Q: What does MACE-MPA-0 (machine-learned potential) give for ordered Mo0.25W0.75 [Ama2, no. 40]?
A: The average volume per atom is 16 Å³/atom.

When H2O (ice, P63/mmc) is measured, the optical gap is 7.4 eV (ultraviolet absorption edge).
Q: What does HSE06@PBE give for ice VIII (H2O) [I4_1/amd, no. 141]?
A: The computed lowest direct band-gap energy E_dir is 7.413 eV.

Q: What does DFT-PBE give for CsSrBr3 (cesium strontium bromide) [Pnma, no. 62] (biaxial ε_∥ = +2%, (001) plane)?
A: The d_max from Cs to its first coordination shell is 4.135 Å and the (001) out-of-plane strain is -2.374 %.

Q: What does DFT-r2SCAN give for 4H-SiC [P6_3mc, no. 186] (biaxial ε_∥ = +2.4%, (0001) plane)?
A: The energy difference ΔE with respect to the unstrained lattice is 21.07 meV per atom and the avg. in-plane stress (+ = tension) is 13.49 GPa.

Task: estimate the PET-OMat-S (machine-learned potential) result for Hg2CrGe2 [Imm2].
Answer: lowest optical phonon frequency at Γ (imaginary shown as negative) 22.35 cm-1

Task: estimate the DFT-PBEsol result for Lu3AsSe3 [R3m, no. 160].
Answer: m_e* 0.45 mₑ

Q: What does DFT-PBEsol give for Ba2ZrTiO6 (barium zirconium titanium oxide) [P4/mmm, no. 123] (uniaxial strain ∥ [001]: +0.5%)?
A: The lattice constant a is 4.101 Å, the lattice parameter c is 8.182 Å, the ρ is 6.152 g/cc, the ⟨d_NN⟩ is 2.177 Å, the minimum first-shell distance around O is 1.949 Å and the d_max from O to its first coordination shell is 2.141 Å.

In experiments on unstrained GdN (Fm-3m), the saturation moment per atom is 3.5 μB.
Q: What does r2SCAN+D3(BJ) give for GdN [Fm-3m] (+0.5% biaxial strain in the (110) plane)?
A: The net magnetization is 3.5 Bohr magnetons per atom.

Q: What does DFT (LDA) give for Ge2BiGaS5 [P3m1, no. 156] (remark: without LO-TO splitting)?
A: The ω_max(Γ) is 298 cm-1.

Q: What does DFT-PBE give for intermetallic Au4In7Bi [Amm2, no. 38]?
A: The D(E) averaged from about 0.4 eV below to about 0.4 eV above E_F is 0.350 states/eV per atom.

Task: estimate the DFT (LDA) result for Nb2MoRu3Si3 (niobium molybdenum ruthenium silicide) [Amm2, no. 38].
Answer: D(E) averaged from about 0.2 eV below to about 0.2 eV above E_F 0.744 states/eV per atom

Task: estimate the DFT-PBEsol result for Pt2Pd2GeSi3 [Pm, no. 6] (biaxial ε_∥ = +2%, (001) plane).
Answer: average volume per atom 15 Å³/atom

Task: estimate the PET-OMAD-S+D3(BJ) (machine-learned potential) result for ordered SnS1.25Se0.75 [Cm, no. 8].
Answer: modulus of rigidity (Hill average) 23.56 GPa, Young's modulus (Voigt–Reuss–Hill average) 59.83 GPa and Voigt-Reuss-Hill Poisson ratio ν_VRH 0.270

Task: estimate the PET-OMAD-S (machine-learned potential) result for Zr3TiNb2N6 (zirconium titanium niobium nitride) [Pm, no. 6] (uniaxial strain ∥ [100]: +2%).
Answer: average volume per atom 11 Å³/atom

Q: What does GFN1-xTB (tight binding) give for Al7P4As3 [Cm] (remark: without LO-TO splitting)?
A: The ω_max(Γ) is 411 cm-1.

Task: estimate the DFT-PBE result for intermetallic InSn [Cmme, no. 67] (biaxial ε_∥ = -1.5%, (100) plane).
Answer: d_max from In to its first coordination shell 3.514 Å and (100) out-of-plane strain 2.393 %